First-principles data

With DFT-r2SCAN, we obtain for V_Al at the fcc Al(110) surface (unreconstructed) (remark: this method missed its lab check on pure metals' adatoms; this ideal face wouldn't be stable in equilibrium) a migration barrier (along [-110]) of 0.54 eV and a migration barrier (across [-110]) of 0.54 eV.
With DFT-HSE06, we obtain for O_i defect in amorphous In-Ga-Zn oxide, cation ratio In:Ga:Zn = 1:4:1 (at a site where it rests at charge 0 as a peroxide ion, with O bonded to Ga at 1.84 Å, Zn at 2.04 Å, and O bonded to In at 2.22 Å, Ga at 2.28 Å) (remark: a learned potential made the glass; not checked against measurements, and a related check on crystals missed; one site in one model; includes a lasting rearrangement of the glass) a transition level above valence band (0/-2) of 1.19 eV.
Calculations on one added water molecule (whole or as two hydroxyls) in amorphous In-Ga oxide (In:Ga = 3:1) (charge 0, as two hydroxyls, with O bonded to Ga at 1.94 Å, In at 2.18 Å, and O bonded to In at 2.21 Å, In at 2.23 Å) with DFT-r2SCAN (remark: a learned potential made the glass) yield a highest harmonic wavenumber of the defect's atoms, with the host held of 3721 cm-1 and a mean Bader charge of that O of -1.28 e.
With r2SCAN+rVV10, we obtain for wurtzite GaN doped with Sc (16.7% of all cation sites), with the dopants filling adjacent c-planes in sequence (homogeneous ferroelectric switching via the layered hexagonal (h-BN-like) state, Ga40Sc8N48 supercell, zero external stress) (remark: not checked against measurements) a switching barrier of 360.2 meV per formula unit and an energy of the reversed state relative to the start, with the dopants left in place of 0.1 meV per formula unit.
Calculations on one Cl atom replacing one O atom in a-InGaZnO4 at a reduced density of 4.75 g/cm³ (oxygen position formerly bound to gallium (1.81 Å) and indium (2.05, 2.21 Å), electron chemical potential at the CBM, atomic references ½Cl2 and ½O2) with DFT-HSE06 (remark: a learned potential made the glass; not checked against measurements; one site in one model; may include the glass's own relaxation) yield a formation energy (charge +1) of 1.56 eV.
With HSE06 on r2SCAN geometries, we obtain for an O atom (bonded to 1 Ga and 2 Zn; 3.26 Å from the defect) at an O vacancy (charge +2; the missing O was bonded to 1 In, 1 Ga and 1 Zn; nearest metals Zn at 2.3 Å, Ga at 2.7 Å, In at 3.0 Å, In at 3.1 Å and Ga at 3.4 Å) in amorphous In-Ga-Zn oxide (In:Ga:Zn = 2:1:2) (remark: such values missed their lab check; a learned potential made the glass) a quadrupole coupling C_Q of ¹⁷O of 4.12 MHz.
With DFT-HSE06, we obtain for interstitial Fe next to interstitial H in diamond cubic Si [Fd-3m] (charge +2, spin 3/2, about Cs symmetry, nucleus: Fe with 10 Si at 2.42 to 2.81 Å, part of the defect and with the most spin) a net spin on the atom (in its Voronoi cell) of 2.780 electrons, a net s spin on the atom (in its PAW sphere) of 0.016 electrons, a net p spin on the atom (in its PAW sphere) of 0.015 electrons and a net d spin on the atom (in its PAW sphere) of 2.718 electrons.
With transition-state theory on r2SCAN+rVV10, we obtain for the reaction [C6H5N]H* + Hf(NMe2)4 → [C6H5N]Hf(NMe2)3* + HNMe2 (Hf(NMe2)4 = tetrakis(dimethylamido)hafnium) at a full inhibitor layer of aniline (bound by aniline → C6H6N* + ½ H2; 2.6 per nm²) on clean (110) facet of Mo (at a gas pressure of 10 Pa, in a 1.54 nm² simulation cell) (remark: not checked against measurements; with estimated vibrations) a log10 of the net rate per site in s⁻¹, ignoring competing reactions (150 °C) of -10.9, a log10 of the net rate per site in s⁻¹, ignoring competing reactions (250 °C) of -10.0 and a log10 of the net rate per site in s⁻¹, ignoring competing reactions (350 °C) of -9.4.
With r2SCAN + Boltzmann transport with a constant mean free path, we obtain for LuHCl [R-3m] (r2SCAN-optimized geometry) (remark: this method missed its lab check; without dispersion, so weakly bound layers or chains may lie too far apart; a component's sign depends on the scattering that is assumed; so anisotropic that a polycrystal's value can lie far from the mean; numerically unsure, as it hardly conducts in one direction) an ordinary weak-field Hall coefficient at 295 K (negative if electron-like) (field along a) of -79.1 ×10⁻¹⁰ m³/C, an ordinary weak-field Hall coefficient at 295 K (negative if electron-like) (field along c) of -26.6 ×10⁻¹⁰ m³/C and an ordinary weak-field Hall coefficient at 295 K (negative if electron-like) (averaged over directions) of -61.6 ×10⁻¹⁰ m³/C.
With r2SCAN+rVV10, we obtain for a free-standing HfO2 slab (parent phase: monoclinic P21/c, orientation: (-111), cation layers: 3) (bare slab, in-plane cell relaxed, areas from the unrelaxed cell) (remark: not checked against measurements; the k-mesh can miss a band edge) an electron affinity (from the bulk band edge, mean of both faces) of 2.71 eV.
With r2SCAN+rVV10, we obtain for polar orthorhombic ZrO2 with Te substituting for 12.5% of the cations (no applied stress, one SQS realization with cell contents Zr28Te4O64) a density of 6.146 g/cm³ and an effective polar phonon frequency of 281 cm-1.
With r2SCAN+rVV10, we obtain for antimony-doped wurtzite AlN (8.33% of cation sites) (no applied stress, one SQS realization with cell contents Al44Sb4N48) (remark: this method missed its lab check) an electromechanical coupling kt² of 1.7 %.
With ωB97M(2)//PBE0-D3(BJ), we obtain for the gas-phase reaction Rh(hfac)(chd) + NH3 → Rh(NH2)(chd) + Hhfac (chd: 1,3-cyclohexadiene, hfac: hexafluoroacetylacetonato) (remark: not checked against measurements) a reaction enthalpy at 298 K of 169.5 kJ/mol.
Calculations on the O vacancy (V_O) in HfZrO4 [Pc] (polar orthorhombic phase, Hf and Zr in alternate (001) planes, charge +1, spin 1/2, on the O site with 1 Hf and 2 Zr at a mean 2.11 Å, about C1 symmetry, nucleus: O with 2 Hf at 2.05 to 2.14 Å and 1 Zr at 2.13 Å, 3.21 Å from the atom with the most spin) with PBEsol on HSE06 geometries yield an isotropic ¹⁷O hyperfine coupling a of -8.26 MHz, an axial ¹⁷O hyperfine coupling b (A∥ = a + 2b) of -3.72 MHz, a quadrupole coupling eQVzz/h of ¹⁷O of 1.06 MHz and a net spin on the atom (in its Voronoi cell) of 0.047 electrons.
Calculations on the reaction Zn(C2H5)(acac)* → Zn(acac)* + C2H5* on Ir(111) (acac: acetylacetonate) with RPBE//rev-vdW-DF2 (remark: this method puts whole depositions too far uphill) yield a reaction energy (each species adsorbed separately) of -0.32 eV.
Calculations on the gas-phase reaction HfCp2(OtBu)2 → HfCp2(OH)(OtBu) + Me2C=CH2 with PBE0-D3(BJ) yield a magnitude of the transition state's imaginary frequency of 1707 cm-1, a C-H distance in the transition state (breaking bond) of 1.298 Å, a O-C distance in the transition state (breaking bond) of 2.046 Å and a O-H distance in the transition state (forming bond) of 1.341 Å.
Calculations on N2 adsorbed on hydroxylated rutile SnO2(110), with 4.7 terminal OH and 4.7 bridging OH per nm² (molecularly adsorbed at 0.78 per nm²) with ωB97M-V//r2SCAN+rVV10 (remark: not checked against measurements; depends on the slab's thickness) yield an adsorption energy (negative if bound) of -0.16 eV.
Calculations on the hcp-Ru(0001)/CsCl-type-RuAl(110) interface (bottom-to-top order, commensurate at 15:8 surface unit cells, ≤2% strain, close-packed directions aligned) with DFT-PBEsol (remark: the same calculation in r2SCAN missed its lab check; an idealized interface) yield a work of adhesion (between the lower Ru and the upper RuAl) of 4.97 J/m².
With ωB97M-V/SMD//B3LYP-D4 with no outer waters, we obtain for the [Co(NH2OH)(OH)(H2O)4]⁺ cation in water (octahedral, quartet, ligand bound by 1 amine N, protonated at O on N; ligand, in any protonation state: hydroxylamine) an intrinsic atomic orbital charge on Co of 1.39 e, an intrinsic atomic orbital charge on the NH2OH ligand of -0.02 e, a mean intrinsic atomic orbital charge per water ligand of 0.08 e, an intrinsic atomic orbital charge on the hydroxide ligand of -0.69 e, an intrinsic atomic orbital charge on the most positive H of 0.433 e and a spin population on Co of 2.77.
With HSE06 on r2SCAN geometries, we obtain for an O atom (bonded to 4 Zn; 3.51 Å from the defect) at interstitial H (charge -1; as H on metal; nearest metals Zn at 1.7 Å, Zn at 1.7 Å, In at 2.8 Å, Ga at 3.0 Å and Zn at 3.4 Å) in a-InGaZnO (In:Ga:Zn = 1:1:4) (remark: such values missed their lab check; a learned potential made the glass; usually not the lowest form at this charge; the sign means little, as η is near 1) a quadrupole coupling C_Q of ¹⁷O of 1.29 MHz.
With a collision-limit estimate on PBE0-D3(BJ), we obtain for the gas-phase reaction [CuI]2 → 2 CuI (remark: not checked against measurements) a log10 of an upper bound on the high-pressure rate constant in s⁻¹ (200 °C) of -8.2, a log10 of an upper bound on the high-pressure rate constant in s⁻¹ (300 °C) of -3.8 and a log10 of an upper bound on the high-pressure rate constant in s⁻¹ (400 °C) of -0.7.
With transition-state theory on CCSD(T)//PBE0-D3(BJ), we obtain for the gas-phase reaction SnMe3(NEt2) → SnHMe3 + EtN=CHMe (remark: not checked against measurements) a log10 of the high-pressure rate constant in s⁻¹ (200 °C) of -14.5, a log10 of the high-pressure rate constant in s⁻¹ (300 °C) of -9.6 and a log10 of the high-pressure rate constant in s⁻¹ (400 °C) of -6.2.
With DFT-PBEsol, we obtain for Li in an interstitial position (Li_i) in ZnO (in the lowest-lying minimum on its diffusion path) (remark: a rival form or path lies close; not checked against measurements) a lowest principal value of the elastic dipole (positive if it expands the crystal) (charge +1, Fermi level at the valence band top) of 5.0 eV, a middle principal value of the elastic dipole (positive if it expands the crystal) (charge +1, Fermi level at the valence band top) of 6.2 eV and a highest principal value of the elastic dipole (positive if it expands the crystal) (charge +1, Fermi level at the valence band top) of 6.2 eV.
Calculations on an O atom (bonded to 1 In and 3 Zn at 1.93 to 2.10 Å) in a-InGaZnO (In:Ga:Zn = 5:1:6) (undefected host, quenched structure no. 1) with LAK on r2SCAN geometries (remark: such values missed their lab check; a learned potential made the glass) yield a quadrupole coupling C_Q of ¹⁷O of 2.29 MHz.
Calculations on the reaction CoH(PF3)4* → Co(PF3)4* + H* on Al/Co-terminated CoAl(110) with RPBE//rev-vdW-DF2 (remark: the reactant is unbound in this method, so this means little) yield an activation barrier from the adsorbed reactant of 0.82 eV.
With ωB97M-V//ωB97X-D3(BJ), we obtain for the gas-phase dissociation NbO(OMe) → Nb(OMe) + O (remark: not checked against measurements) a bond dissociation energy at 0 K of 7.41 eV.
Calculations on a free-standing (001) slab of polar orthorhombic (Pca21) ZrO2 with 4 cation layers (polar axis: c, substitution: O → 2 F, substitutions per face per cell: 2, cell area: 27 Å², face labels: by as-cut polarization) with one-shot HSE06 on r2SCAN+rVV10 orbitals and geometries (remark: not checked against measurements; the film left that phase as it relaxed, and what it became depends on the search) yield an excess energy per surface area (mean of both faces, relative to the crystal and free HF and H2O at 0 K) of -1.502 J/m² and an energy relative to the bulk monoclinic (P21/c) phase and free HF and H2O at 0 K of -563.4 meV per cation.
Calculations on titanium–silicon divacancy in TiSi2 [Cmcm] with RPBE + transition-state theory with r2SCAN vibrations (remark: the same calculation in r2SCAN missed its lab check on diffusion in compounds; a lower path may exist) yield a log10 of the defect's own diffusion coefficient in cm²/s at 300 °C (along c) of -18.8.
With harmonic transition-state theory on r2SCAN+rVV10//rev-vdW-DF2, we obtain for the reaction Rh(CH2CHCH2)3* → Rh(CH2CHCH2)2* + CH2CHCH2* on Rh(111) precovered with 5.7 NH per nm² (1.57 nm² cell) (remark: the same calculation in rev-vdW-DF2 missed its lab check on clean surfaces' barriers; any barrier to entering the layer is left out; no saddle, and the path may rise further; the slab's lower magnetic state isn't used; may be too fast, as any rise to the separated fragments isn't counted) a log10 of the reaction probability per collision from the gas (300 °C, if the layer doesn't block it) of -2.5.
With DFT-r2SCAN, we obtain for Ru [P63/mmc] ([2-1-10] tensile test at a constant confining pressure of 4 GPa, other stresses relaxed, stress and strain measured from the hydrostatically compressed state) a true tensile stress (at 13.8% tensile strain) of 31.9 GPa and a true tensile stress (at 15% tensile strain) of 30.1 GPa.
With rev-vdW-DF2//r2SCAN+rVV10, we obtain for the reaction Al* + 3 F* + 3 H(Me2amd)(g) → Al vacancy + Al(Me2amd)3(g) + 3 HF(g) (Me2amd = N,N'-dimethylacetamidinate) at a top Al atom (originally bonded to 5 F) on amorphous AlF3 (1.39 nm² cell) (remark: r2SCAN+rVV10 missed its lab check on which materials etch; one site of one small amorphous model) an overall reaction energy per atom removed of 4.61 eV.
With ωB97M-V//ωB97X-D3(BJ), we obtain for electron-impact dissociative attachment of HfOI gas forming HfI and O⁻ (remark: not checked against measurements) a thermochemical threshold energy at 0 K of 6.00 eV.